amorphous In-Ga-Zn oxide (In:Ga:Zn = 1:4:1), 48 Ga atoms, defect-free, quenched sample 7
functional: DFT-r2SCAN
remark: not checked against measurements; a learned potential made the glass
standard deviation over atoms of the initial-state Ga 1s shift: 0.26 eV
lowest initial-state Ga 1s binding-energy shift (relative to their mean): -0.61 eV
highest initial-state Ga 1s binding-energy shift (relative to their mean): 0.69 eV